Simulation summary

stannite Cu2CdSnS4 (space group I-42m), +3.6% uniaxial strain along [100] by HSE -> calculated E_gap 1.13 eV; vs experimental value: unstrained Cu2CdSnS4 (tetragonal, I-42m): band gap 1.38 eV
Zr5Te (space group Cmmm), under 8 GPa pressure by HSE -> calculated E_gap 0.00 eV